{"formula": "Sc5ZrAu4", "sg": "P4/mmm", "case": "(110) surface, 9.4 Å film", "xc": "DFT (r2SCAN)", "work function [eV]": 3.56}